Computed values

[LDA+U] Ca2ScCuO6 in Fm-3m: volume = 10.9 Å³/atom
[r²SCAN] LaIrNi2 in R3m, #160, (11-20) slab, 4.2 Å thin film: workfunction = 4.03 eV
[PBEsol] Hf2Ni4ZnGa in P-3m1, #164: incompressibility = 172 GPa
[PET-OMAD-S (machine-learned potential)] Cs3La3Te5S in Cm: transverse acoustic velocity vT in polycrystalline form = 1.484 km/s, Debye characteristic temperature from elastic data = 143.9 K
[MACE-MPA-0 (machine-learned potential)] Ti2VGe6 in C222, #21, Va_Ge (q = 0) defect (next to 5 Ge, 4 Ti and 1 V), 36-atom host supercell, chemical potentials taken from the elemental phases: energy of formation = 1.24 eV
[HSE06] K6AsBi in P-6m2, #187, (11-20) slab, 11.9 Å thin film: valence band maximum below the vacuum level = 2.62 eV
[HSE06] Ca2MnWN4 in Pmn21, #31, Vac_N (q = 0) defect (site 2 of 3), supercell of 32 atoms: calculated maximum gap around the Fermi energy = 1.308 eV, calculated energy gap between occupied and unoccupied states = 0.675 eV, total spin moment ms of the cell = 1 μB, largest local magnetic moment (spin contribution) = 4.179 μB
[PBEsol] TaNb2Ir in P42/mmc, #131: DOS within ~0.4 eV of EF = 0.700 states/eV per atom
[HSE06] BaSn2O3 in Pnna, #52, Sn_i (q = 0) defect, 24-atom host supercell, chemical potentials taken from the elemental phases (remark: doubtful: it includes the strain energy of another functional's geometry): energy of formation = 3.20 eV
[r2SCAN+rVV10] Ta4Co3 in P6/mmm, #191, Vac_Ta (q = 0) defect (15-fold site), Co-rich limit, 28-atom supercell: energy of formation = 3.81 eV
[r2SCAN+D3(BJ)] ordered Al1.5In0.5Cu in Fmm2, #42: DOS within ~0.4 eV of EF = 0.325 states/eV per atom
[r²SCAN] HfZrSi2 in Amm2, Ga substituting for Si (next to 4 Hf, 2 Si and 3 Zr), 1 in 12: DOS within ~0.4 eV of EF = 0.279 states/eV per atom
[HSE06+D3(BJ)] In5GaSe3S3 in P3m1, #156: calculated maximum gap around the Fermi energy = 1.367 eV, calculated energy gap between occupied and unoccupied states = 1.367 eV
[MACE-MPA-0 (machine-learned potential)] MgScIrPt in P4mm, neutral Ir vacancy, 32-atom cell, from the pure elements: energy of formation = 1.31 eV
[HSE06] Ba4PI5 in C2/m, #12, (100) slab, 10.1 Å thin film: average nearest-neighbor distance ⟨dNN⟩ = 3.329 Å, separation of the film's two opposite outermost atomic planes = 7.011 Å, minimum interatomic distance = 3.134 Å
[r²SCAN] Si3CSn2 in Cm, (010) surface, 5.8 Å film: average nearest-neighbor distance ⟨dNN⟩ = 2.118 Å, separation of the film's two opposite outermost atomic planes = 4.854 Å, minimum interatomic distance = 1.761 Å
[PBEsol] Ti6CoCu5 in Cmm2: lowest optical-branch frequency at the BZ center (negative for an imaginary mode) = 56.62 cm⁻¹
[LDA] La3BiSe2 in P-3m1, #164, (10-10) slab, 7.6 Å thin film (remark: doubtful: it includes the strain energy of another functional's geometry): surface energy per unit area = 1.11 J/m²
[BLYP+D3(BJ)] CaZnSbH in R3m, #160, (11-20) slab, 4.3 Å thin film: surface energy per unit area = 0.88 J/m²
[rVV10] SnTe2 in C2/m, #12, Bi_Te defect, 1/16 substitution: DOS within ~0.4 eV of EF = 0.638 states/eV per atom
[r²SCAN] Ba2Zn2PAsO in Cm, #8, Hg_Zn defect (site 2 of 2), 1/8 substitution: length of lattice vector a = 12.28 Å, lattice parameter b = 4.094 Å, c-axis length = 7.453 Å, d_avg (doped site to nearest atom) = 2.546 Å, lattice volume change on a per-atom basis = 1.950 %
[vdW-DF-cx] SrLaGa2 in P-1, neutral Ga interstitial, 32-atom cell: DOS within ~0.4 eV of EF = 0.763 states/eV per atom
[PBEsol] TlInTiF6 in Cm, #8, Cl_F defect (site 3 of 4), 1/24 substitution: ΔE_sub = 2.09 eV
[vdW-DF-cx] MgPtAs in F-43m, (110) surface, 10.7 Å film (remark: doubtful: it includes the strain energy of another functional's geometry): surface energy per unit area = 1.08 J/m²
[vdW-DF2] InGaAl2S6 in C2/c, #15, Vac_S (q = 0) defect (next to 1 Al, 1 Ga and 1 In), supercell of 40 atoms: calculated maximum gap around the Fermi energy = 1.538 eV, calculated energy gap between occupied and unoccupied states = 1.538 eV
[PBEsol] ordered Cd0.5Zn0.5S in Pmc21, #26, (010) slab, 20.6 Å thin film: surface energy per unit area = 0.44 J/m²
[r²SCAN] Mg3Ga13 in Amm2, #38: length of lattice vector a = 8.008 Å, lattice parameter b = 8.506 Å, c-axis length = 8.449 Å
[HISS] HgZnS2 in Cm, (010) surface, 7.9 Å film: calculated E_gap = 2.74 eV
[MGGAC] ordered HfS1.5Se0.5 in P21/m, #11, sheet, 2 monolayers: EA = 5.19 eV
[HSE06] ScGeO, (100) film, thickness ≈ 7 Å, indices referred to the ordered cell, Lu substituted for the outermost Sc: workfunction = 3.65 eV
[r²SCAN] Ba4BiI5 in Immm, #71, (100) slab, 7.7 Å thin film: workfunction = 3.06 eV
[PBEsol] Pd4Cu3As in I4/mmm, #139, Vac_Cu (q = 0) defect (next to 4 As, 2 Cu and 8 Pd), 32-atom host supercell, chemical potentials taken from the elemental phases: energy of formation = 0.33 eV